Crystal & Case & Functional & Magnetic moment within the Ga's atomic spheres (at 13.66 fs) [μB] & Magnetic moment within the Ga's atomic spheres (at 27.91 fs) [μB] & Magnetic moment within the Ga's atomic spheres (at 44.15 fs) [μB] & Magnetic moment within the Ga's atomic spheres (at 61.7 fs) [μB] & Magnetic moment within the Ga's atomic spheres (at 80.5 fs) [μB] & Magnetic moment within the Ga's atomic spheres (at 104.86 fs) [μB] \\
\hline
bare (110)-oriented GaAs surface & recoil ejection of Ga from the surface, kick 25° from the outward normal at a random open azimuth to the Ga atom with 3 Ga-As bonds to the surface, 0.66 Å below the highest atom, 1.35 nm² cell at 0 K, single trajectory after a 6.752 eV recoil & r²SCAN molecular dynamics & 0.00 & 0.00 & 0.14 & 0.04 & 0.03 & 0.02 \\